DFT results

formula; symmetry; functional; remark; result
B₂IrNiSr; No. 119; r²SCAN; -; bulk modulus K 103 GPa
Ba₂Cu₅Si₄; No. 12; r²SCAN; elastically unstable; calculated density 5.42 g/cm3
L12 Pd₃V; -; r²SCAN; -; distance between the nearest vanadium and palladium atoms 2.74 angstrom
GeLaPd₂Pt; No. 107; r²SCAN; -; "number of 5d electrons per lanthanum atom in filled states 2.0; DOS-weighted average of E − EF over occupied La 5d states -3.07 eV; number of 4f electrons per lanthanum atom in filled states 0.2; DOS-weighted average of E − EF over occupied La 4f states -2.39 eV; number of 4d electrons per palladium atom in filled states 9.3; DOS-weighted average of E − EF over occupied Pd 4d states -3.29 eV"